First-principles data

## LiPdAgIn (space group F$\bar{4}$3m), (110) slab, 9.0 Å thin film
PBEsol results
surface energy: 1.09 J/m²

## rutile-type SiO$_{2}$, (101) slab, 11.3 Å thin film
BKS (force field) results
surface energy: 3.68 J/m²
measured: SiO2 (amorphous, fused silica): mean surface energy = 0.3 J/m² (approximate, solid-vapour)

## ScInO$_{3}$ (space group R3c), (11$\bar{2}$0) slab, 5.4 Å thin film
SCAN results
remark: doubtful: it includes the strain energy of another functional's geometry
surface energy: 1.43 J/m²

## MnP-type PtSi, (010) slab, 7.2 Å thin film
r2SCAN results
remark: doubtful: it includes the strain energy of another functional's geometry
surface energy: 1.59 J/m²

## CoNi$_{4}$Al$_{5}$ (space group P4/mmm), (110) slab, 8.0 Å thin film
SevenNet-0 (machine-learned potential) results
surface energy: 1.27 J/m²

## K$_{2}$ClI (space group R$\bar{3}$m), (11$\bar{2}$0) slab, 11.4 Å thin film
SCAN results
remark: doubtful: it includes the strain energy of another functional's geometry
surface energy: 0.22 J/m²

## WMo$_{2}$ (space group Fmmm), (001) slab, 20.0 Å thin film
LDA results
remark: doubtful: it includes the strain energy of another functional's geometry
surface energy: 3.28 J/m²

## cubic RbBH$_{4}$ (space group F$\bar{4}$3m), (001) slab, 17.4 Å thin film
PBE+D3 results
remark: doubtful: it includes the strain energy of another functional's geometry
surface energy: 0.17 J/m²

## MoGeSi (space group I4mm), (110) slab, 11.5 Å thin film
LDA results
remark: doubtful: it includes the strain energy of another functional's geometry
surface energy: 2.33 J/m²

## PtGe2 (space group Pnnm), (010) surface, 9.3 Å film
PET-OMAD-S (machine-learned potential) results
surface energy: 1.24 J/m²

## LaSbTe (space group P4/nmm), (100) slab, 11.1 Å thin film
PBEsol results
remark: doubtful: it includes the strain energy of another functional's geometry
surface energy: 0.96 J/m²

## Sn$_{2}$SbBr (space group P$\bar{6}$m2), (11$\bar{2}$0) slab, 4.3 Å thin film
PBEsol results
surface energy: 0.31 J/m²